| formula | case | method | remark | Zn 2p3/2 chemical shift referenced to the substrate's own Zn 2p3/2 line [eV] |
|---|---|---|---|---|
| bare amorphous InGaZnO4 | surface Zn atom (bonded to 3 O; 3.0 Å below the surface's top heavy atom) | HSE06 ΔSCF on r2SCAN+rVV10 geometries | its lab check passed, but had no case like this; one small patch, and a learned potential made the glass | 0.33 |